With ωB97M-V/SMD//B3LYP-D4, we obtain for the second intermediate in the aqueous cleavage of the Ge-O bond of Ge(OH)2F-OSiH3 (a cluster model of SiGe's oxide) by F⁻ (3 further explicit waters, etchant at 1 mol/L, associative path; at this point: adduct) a Ge-O Wiberg bond order (bond to the leaving group) of 0.60, a partial charge on the central Ge from IAO population analysis of 1.75 e and a partial charge on the leaving oxygen from intrinsic atomic orbital analysis of -1.01 e.